Simulation summary

A top Sc atom (originally bonded to 5 F) carrying 2 CH3COO (the surface has 2 F fewer) on ScF<sub>3</sub>(100), fivefold site (simulation cell with a 1.62 nm² cross-section parallel to the surface) was studied in r2SCAN+rVV10 (remark: a state may be metastable; includes a rearrangement of the surface), where its Bader charge q of the scandium atom equals 2.26 e, its combined Bader charge of the ligands equals -1.39 e, its outward displacement of the Sc atom equals 0.08 Å, its shortest Sc-surface bond distance, d<sub>min</sub> equals 2.00 Å and its residual coordination number of the Sc atom to the surface equals 4.